Simulation summary

D022 TaPd3 (#139), Pb substitutional on Ta, 1 in 9 by DFT-PBEsol → substitution energy 1.23 eV
orthorhombic Zr3SnN (#63), Al substitutional on Sn, 1 in 6 by DFT-r2SCAN → density of states within about 0.4 eV of the Fermi level 0.473 states/eV per atom